{"compound": "Si₂Te₃", "space_group": "P3̄1m", "method": "DFT-HSE06", "electronic density of states near the Fermi level (within about 0.2 eV) [states/eV per atom]": 0.317}